DFT results

Within rev-vdW-DF2, a neutral K antisite on the Au site (K_Au) in Au3KNa2P2 (R-3m) (32-atom supercell, referenced to the pure elements) (remark: doubtful: it includes the strain energy of another functional's geometry) is found to have an energy of formation of 1.33 eV.

The neutral Mg vacancy (V_Mg) (site 2 of 3) in Ba2GaMg4Sn3 (P-4m2) (30-atom supercell, referenced to the pure elements) was studied in SevenNet-0 (machine-learned potential) (remark: doubtful: the cell's symmetry or starting geometry may have kept it from a lower structure), where its energy of formation equals 1.02 eV.

Within SevenNet-l3i5 (machine-learned potential), a neutral S vacancy (site 6 of 6) in Mo3VS6Se2 (Cm) (24-atom cell, from the pure elements) (remark: doubtful: it includes the strain energy of another functional's geometry) is found to have an energy of formation of 2.20 eV.

Within r2SCAN+D3(BJ)-ATM, a neutral native Te interstitial (Te_i) in CuO6SrTe (P312) (27-atom supercell, referenced to the pure elements) (remark: doubtful: it includes the strain energy of another functional's geometry) is found to have an energy of formation of -3.91 eV.

A neutral Fe antisite on the Ni site (Fe_Ni) (site 2 of 3) in B6FeNi5 (Amm2) (36-atom supercell, referenced to the pure elements) was studied in PBEsol, where its energy of formation equals -0.40 eV.

The neutral Ge vacancy (V_Ge) in Ge2SiSr5 (I4/mcm) (32-atom supercell, referenced to the pure elements) was studied in optB88-vdW (remark: doubtful: it includes the strain energy of another functional's geometry), where its energy of formation equals 1.76 eV.

Within r2SCAN+SOC, a neutral Au interstitial in Mg3Y3PdAuCu (P3) (27-atom cell, from the pure elements) (remark: doubtful: it includes the strain energy of another functional's geometry) is found to have an energy of formation of -0.05 eV.

The neutral La vacancy (V_La) in LaMgSn (P31m) (27-atom supercell, referenced to the pure elements) was studied in HSE06 (remark: doubtful: it includes the strain energy of another functional's geometry), where its energy of formation equals 2.28 eV.

The neutral Sb vacancy (V_Sb) (site 3 of 3) in ordered In0.8Al0.2P0.4Sb0.6 (P1) (30-atom supercell, referenced to the pure elements) was studied in r2SCAN+SOC (remark: doubtful: it includes the strain energy of another functional's geometry), where its energy of formation equals 2.46 eV.

Within BEEF-vdW, a neutral In antisite on the Ca site (In_Ca) (14-fold site) in Ca5Ga2In (Fmmm) (32-atom supercell, referenced to the pure elements) (remark: doubtful: it includes the strain energy of another functional's geometry) is found to have an energy of formation of -0.17 eV.

Within r2SCAN, the neutral Mg vacancy (V_Mg) (next to 1 Ag, 4 Au, 6 Mg and 3 Rh) in AgAu2Mg4Rh (R-3m) (32-atom supercell, referenced to the pure elements) is found to have an energy of formation of 1.32 eV.

Within rVV10, a neutral Se interstitial in Sn5Se4 (P21/c) (36-atom cell, Sn-rich) (remark: doubtful: it includes the strain energy of another functional's geometry) is found to have an energy of formation of 1.88 eV.

The neutral Al vacancy (V_Al) (site 4 of 5) in AgAl7Ca2 (P4mm) (40-atom supercell, referenced to the pure elements) was studied in r2SCAN, where its energy of formation equals 1.52 eV.

A neutral Ge antisite on the Pd site (Ge_Pd) in GePdPt2 (Fmmm) (32-atom supercell, referenced to the pure elements) was studied in PBEsol, where its energy of formation equals 1.49 eV.

Within MACE-MPA-0 (machine-learned potential), the neutral Co vacancy (V_Co) (14-fold site) in Co3Ga2Mn (Cmmm) (24-atom supercell, referenced to the pure elements) is found to have an energy of formation of 0.83 eV.

The neutral Pd vacancy (V_Pd) in Ba4Pd2Pt (I-42d) (28-atom supercell, referenced to the pure elements) was studied in HSE06 (remark: doubtful: it includes the strain energy of another functional's geometry), where its energy of formation equals 1.12 eV.